DFT results

Q: What does r2SCANh give for monoclinic PdCd7Cu16Si8Te8S24 (Cm, No. 8)?
A: The energy of formation is -0.5 eV per atom.

Q: What does r2SCAN+rVV10 give for the tetragonal Cd3Hg2SeS4 (101) surface (I-4m2, No. 119)?
A: The surface energy is 0.5 J/m².

Q: What does DFT-r2SCAN give for TiIrO4 (Pc)?
A: The density is 7.93 g/cm³, the energy above competing phases is 67 meV/atom and the cohesive energy is 5.93 eV/atom.

Q: What does DFT-r2SCAN give for the orthorhombic Au5La2Ge3 (130) surface (Ibam, No. 72)?
A: The work function is 4.1 eV.

Q: What does the study of a defect (r2SCAN+rVV10, against HSE06's band edges) give for interstitial H (H_{i}) in trigonal CaTl2Se2 (P-3m1, No. 164)?
A: The defect's formation energy in mid-gap, under the growth that favours it is 1.40 eV.

Q: What does r2SCAN+rVV10 give for cubic PtBa4Se3 (Pm-3m, No. 221)?
A: The bulk modulus is 41 GPa.

Task: estimate the derived from HSE06, and from the study of a defect (r2SCAN+rVV10, against HSE06's band edges) result for K on the Ba site (KBa) in tetragonal LaBaH2OF (P4/nmm, No. 129).
Answer: distance of the dopant's acceptor level from the nearer band edge 1.66 eV

Q: What does DFT-r2SCAN give for orthorhombic ZrSr3F10 (Cmcm, No. 63)?
A: The energy of formation is -4.2 eV per atom.